the [SbCl3(H2O)] species in an aqueous medium (seesaw geometry, singlet state) was studied in B3LYP-D4/C-PCM with no outer waters, where its minimum Sb–Cl bond length equals 2.424 Å, its longest Sb–Cl bond length equals 2.485 Å and its Sb–OH₂ distance equals 2.600 Å.